According to LAK + Boltzmann transport with a constant mean free path, Ni2Sc3Si3 [Cmcm] (r2SCAN-optimized geometry with lattice parameters a < b < c) (remark: not checked against measurements) has a three-axis average of the transverse orbital MR at a field-mean free path product of 100 T nm of 0.67 %, a three-axis average of the transverse orbital MR at a field-mean free path product of 1000 T nm of 20 %, an orbital LMR at B × MFP = 100 T nm (mean of three axes) of 0.18 % and an orbital LMR at B × MFP = 1000 T nm (mean of three axes) of 4.3 %. At the r²SCAN+rVV10 level, perovskite-phase CaSnO3 (Pnma structure fully optimized at 0 GPa, pseudocubic axes chosen so that a ≤ b ≤ c) shows a lattice constant a of 3.936 Å, a unit-cell dimension b of 3.949 Å, a unit cell parameter c of 3.949 Å and a volume per formula unit of 61.37 Å^3.